Formula; Space group; Theory; Remark; Result
TiSn7O16; Immm; DFT (r2SCAN); without LO-TO splitting; highest zone-center phonon 770 cm-1
SnFeZnO4; Imma, No. 74; hybrid DFT (HSE06); -; "electronic permittivity 3.92; refractive index 1.98; birefringence 0.058; reflectance below the gap 0.108; electronic polarisability 9.69 Å³ per formula unit"